Calculated properties

baddeleyite-type hafnium dioxide, Ta_i, overall spin moment 1 μB when the defect charge is 0, 0 μB when it is -1 by HISS (remark: the host also self-traps holes; such values missed their lab check) => vertical luminescence energy for valence-band hole capture, initial defect charge -1 5.14 eV, vertical excitation energy from the VBM to the defect level, initial charge state 0 6.45 eV